DFT results

FrSbO$_3$ (R$\bar{3}$) by r²SCAN+rVV10 -> monolayer EA 0.75 eV, layer thickness z$_{max}$ − z$_{min}$ from atomic coordinates 5.95 angstrom, relaxation strain of the exfoliated layer -0.4 %, interlayer distance in the bulk crystal 8.52 angstrom, nearest atom-pair distance across the interlayer gap 4.08 angstrom
MgZnSe2 (Pmn21), Al on Mg's site by DD-RSH-CAM -> charge-state transition level (+/0) referenced to the VBM 3.73 eV, charge-state transition level (+/0) under the CBM 0.04 eV
Ir$_{0.75}$Pd$_{0.25}$F$_4$ (Fdd2), statistically disordered mixed crystal by r2SCAN -> mean absolute spin magnetic moment within Ir atomic spheres 0.49 μB, mean absolute spin magnetic moment within Pd atomic spheres 0.20 μB, mean absolute spin magnetic moment within F atomic spheres 0.06 μB
CdS$_{0.629}$Te$_{0.371}$ (F$\bar{4}$3m), statistically disordered mixed crystal by r²SCAN+rVV10 -> E$_{form}$ -0.66 eV/atom